DFT results

According to BEEF-vdW against the same mixture relaxed again, MnAu6Zn (P2_1/m) (compare: mixture) has a ΔE vs. competing-phase mixture (BEEF-vdW) of 4 meV atom⁻¹.
At the BEEF-vdW against the same mixture relaxed again level, ZrGe3 (Cmcm) (compare: mixture) shows a ΔE vs. competing-phase mixture (BEEF-vdW) of 92 meV atom⁻¹.
According to BEEF-vdW against the same mixture relaxed again, Pt3HgCd2 (Cmmm) (compare: mixture) has a ΔE vs. competing-phase mixture (BEEF-vdW) of 36 meV atom⁻¹.
According to BEEF-vdW against the same mixture relaxed again, WNiRu (P-6m2) (compare: mixture) has a ΔE vs. competing-phase mixture (BEEF-vdW) of -4 meV atom⁻¹.
At the BEEF-vdW against the same mixture relaxed again level, YMgCu4 (F-43m) (compare: mixture) shows a ΔE vs. competing-phase mixture (BEEF-vdW) of -29 meV atom⁻¹.
According to BEEF-vdW against the same mixture relaxed again, Au2MoS4 (C2/m) (compare: mixture) (remark: relaxed again to a c axis 7% longer than its try's) has a ΔE vs. competing-phase mixture (BEEF-vdW) of 44 meV atom⁻¹.
At the BEEF-vdW against the same mixture relaxed again level, LiRh2Al (Fm-3m) (compare: mixture) shows a ΔE vs. competing-phase mixture (BEEF-vdW) of 12 meV atom⁻¹.
According to BEEF-vdW against the same mixture relaxed again, Zn3ScN3 (P63/mmc) (compare: mixture) has a ΔE vs. competing-phase mixture (BEEF-vdW) of 0.0 meV atom⁻¹.
According to BEEF-vdW against the same mixture relaxed again, Hg2Te (Cmcm) (compare: mixture) (remark: relaxed again to a b axis 22% longer than its try's) has a ΔE vs. competing-phase mixture (BEEF-vdW) of 116 meV atom⁻¹.
According to BEEF-vdW against the same mixture relaxed again, TbInSb2 (P2_1/m) (compare: mixture) has a ΔE vs. competing-phase mixture (BEEF-vdW) of 77 meV atom⁻¹.
At the BEEF-vdW against the same mixture relaxed again level, HfAl3Si (Pmmn) (compare: mixture) shows a ΔE vs. competing-phase mixture (BEEF-vdW) of 20 meV atom⁻¹.
At the BEEF-vdW against the same mixture relaxed again level, BaYGe2 (Cmcm) (compare: mixture) shows a ΔE vs. competing-phase mixture (BEEF-vdW) of 53 meV atom⁻¹.
At the BEEF-vdW against the same mixture relaxed again level, PdB3 (P-1) (compare: mixture) shows a ΔE vs. competing-phase mixture (BEEF-vdW) of 46 meV atom⁻¹.
At the BEEF-vdW against the same mixture relaxed again level, NiB3 (Pm-3) (compare: mixture) shows a ΔE vs. competing-phase mixture (BEEF-vdW) of 43 meV atom⁻¹.
At the BEEF-vdW against the same mixture relaxed again level, TaMnSi2 (Pbam) (compare: mixture) shows a ΔE vs. competing-phase mixture (BEEF-vdW) of -19 meV atom⁻¹.
According to BEEF-vdW against the same mixture relaxed again, ZrNiAg2 (Cmcm) (compare: mixture) has a ΔE vs. competing-phase mixture (BEEF-vdW) of 18 meV atom⁻¹.